Computed values

tetragonal AuInSn (P42/mmc, #131), Mg_Sn center, 1-in-8 replacement | HSE06 (remark: doubtful) | energy of substitution: -0.85 eV
Heusler LiNi2Ge (Fm-3m, #225), Au_Ni center, 1-in-16 replacement | HSE06 (remark: doubtful: it includes the strain energy of another functional's geometry) | energy of substitution: 0.72 eV
tetragonal Sc2CuSe4 (I41/amd, #141), Br_Se center, 1-in-16 replacement | PET-MAD-S 1.6 (machine-learned potential) | energy of substitution: -1.30 eV
β-NaFeO2-type magnesium silicon nitride, Sn_Si center, 1-in-8 replacement | r²SCAN | energy of substitution: 4.17 eV